Computed values

We ran TPSS on Hg3Cd2SSeTe3 (Cm) (remark: doubtful: it includes the strain energy of another functional's geometry) and found that its energy relative to the composition-weighted average of Cd5SSeTe3 and Hg5SSeTe3 in their Cm forms is -3.134 meV per atom. When Cd4HgSSeTe3 (Cm) is calculated with HSE06 (remark: doubtful: it includes the strain energy of another functional's geometry), the energy relative to the composition-weighted average of Cd5SSeTe3 and Hg5SSeTe3 in their Cm forms is -11.27 meV per atom.